Computed values

crystal & symmetry & theory & average bond length from Co to its 7 closest atoms [Å] \\
\hline
FeCo3B4 & Cmc21 & DFT-PBEsol & 2.095 \\